Computed values

Compound & Space group & Method & Remark & Result \\
\hline
Y$_2$NiBi$_4$ & Pccm & PET-MAD, harmonic, on a structure that the potential relaxed and DFT didn't & - & lowest zone-center optical phonon frequency (MLIP, imaginary shown as negative) 27 1/cm; ML-potential frequency of the top Gamma-point phonon excluding the LO shift 169 1/cm; phonon ω$_{min}$ over cell-doubling q (ML potential, < 0 if imaginary) 17 1/cm; most negative phonon frequency (MLIP, 0 if no imaginary modes) 0 1/cm; maximum phonon frequency (machine-learning potential) 175 1/cm; mean phonon frequency ⟨ω⟩ (MLIP) 93 1/cm \\
WIr$_3$Si$_4$ & R3 & DFT-r2SCAN & - & formation energy -0.40 eV per atom \\
Cs4(CN)I3 & R3m & diffusion Monte Carlo on cohesion (with LDA's fixed nodes) & - & cohesive energy E$_{coh}$ from diffusion quantum Monte Carlo 3.52 eV per atom \\
HfMnZn$_2$ & R-3m & DFT-r2SCAN & - & formation energy -0.19 eV per atom \\
CuNi$_3$O$_4$ & Cmmm & DFT-HSE06 & the magnetic order is undecided & largest site-resolved magnetic moment 1.68 μ_B; saturation magnetic polarisation J$_s$ 0.00 T \\
Y$_4$B & Cmcm & DFT-r2SCAN & - & calculated density 4.44 g/cc; decomposition energy (negative if stable) 35 meV per atom; atomisation energy per atom 4.69 eV per atom; DOS(E$_F$) 0.72 per eV per atom \\
Ba$_3$Mn$_2$As$_2$Te$_2$(109) surface & I4/mmm & DFT-r2SCAN & - & surface energy γ 0.53 J/m^2 \\
Rb$_2$LaF$_5$ & Pnma & PBE0 & - & formation energy -3.61 eV per atom \\